beta-trisilicon tetranitride, N-site As (As(N)), charge +1, spin 1/2, on the N site with 3 Si at a mean 1.73 Å, about C3h symmetry, nucleus: Si with 4 N at 1.73 to 1.77 Å, 3.38 Å from the atom with the most spin, mean of 6 alike | r2SCAN on HSE06 geometries (remark: this charge is never the stable one; the isotropic part lacks core polarization) | isotropic ²⁹Si hyperfine coupling a: 2.63 MHz | axial ²⁹Si hyperfine coupling b (A∥ = a + 2b): -0.50 MHz
c-elemental silicon, substitutional Mn (Mn(Si)), charge +1, spin 1, about Td symmetry, nucleus: Si with 3 Si at 2.35 Å and 1 Mn at 2.49 Å, 2.49 Å from the atom with the most spin, mean of 4 alike | hybrid DFT (HSE06) (remark: may be spin-contaminated; the isotropic part lacks core polarization) | isotropic ²⁹Si hyperfine coupling a: 55.6 MHz | axial ²⁹Si hyperfine coupling b (A∥ = a + 2b): 16.0 MHz
4H-carborundum, vacancy–B defect pair (V(C)–B(Si)), 4H polytype, charge 0, spin 1/2, on the hexagonal site of C and the quasi-cubic site of Si, about Cs symmetry, nucleus: Si with 4 C at 1.88 Å, 3.04 Å from the atom with the most spin | DD-PBE0 on HSE06 geometries (remark: the isotropic part lacks core polarization) | isotropic ²⁹Si hyperfine coupling a: -23.7 MHz | axial ²⁹Si hyperfine coupling b (A∥ = a + 2b): -2.10 MHz
corundum (aluminium oxide), vacancy–Si defect pair (V(Al)–Si(Al)), charge +1, spin 3/2, about C3 symmetry, nucleus: Si with 6 O at 1.77 to 1.87 Å, part of the defect, 3.8 Å from the atom with the most spin | PBEsol on HSE06 geometries (remark: the ground state is unsure; the isotropic part lacks core polarization) | isotropic ²⁹Si hyperfine coupling a: 1.89 MHz | axial ²⁹Si hyperfine coupling b (A∥ = a + 2b): -0.13 MHz
alpha-quartz silicon dioxide, Si-site Cu (Cu(Si)), charge -1, spin 1, about C2 symmetry, nucleus: Si with 4 O at 1.60 to 1.62 Å, 5.91 Å from the atom with the most spin, mean of 2 alike | PBEsol on HSE06 geometries (remark: the isotropic part lacks core polarization) | isotropic ²⁹Si hyperfine coupling a: -0.98 MHz | axial ²⁹Si hyperfine coupling b (A∥ = a + 2b): -0.17 MHz
zinc-blende SiGe, Si-site Cu (Cu(Si)), an ordered alloy, charge 0, spin 1/2, about Cs symmetry, nucleus: Si with 4 Ge at 2.40 Å, 6.07 Å from the atom with the most spin | PBEsol on HSE06 geometries (remark: not the lowest state that a search found; not HSE06's ground state; probably depends on the cell's size; a mean over unlike nuclei or directions; sensitive to the k-mesh; the isotropic part lacks core polarization) | isotropic ²⁹Si hyperfine coupling a: -5.92 MHz | axial ²⁹Si hyperfine coupling b (A∥ = a + 2b): -1.86 MHz
sinoite (disilicon dinitride oxide), Si-site P (P(Si)), charge -2, spin 1/2, about C1 symmetry, nucleus: Si with 3 N at 1.63 to 1.78 Å and 1 O at 1.66 Å, 3.94 Å from the atom with the most spin | hybrid DFT (HSE06) (remark: this charge is never the stable one; the isotropic part lacks core polarization) | isotropic ²⁹Si hyperfine coupling a: -5.85 MHz | axial ²⁹Si hyperfine coupling b (A∥ = a + 2b): -1.40 MHz